First-principles data

* gaseous Mo(iPrCp)⁻, septet, anion of: (isopropylcyclopentadienyl)molybdenum: B2GP-PLYP-D3(BJ)//ωB97X-D3(BJ) electronic energy of the triplet relative to the septet 0.38 eV, electronic energy of the S = 2 state relative to the S = 3 state 0.44 eV
* gaseous CoF4⁺, septet, cation of: cobalt tetrafluoride: B2GP-PLYP-D3(BJ)//ωB97X-D3(BJ) (remark: the triplet is spin-contaminated, so the true gap may differ much; a ground state's spin is unsure) electronic energy of the triplet relative to the septet 0.30 eV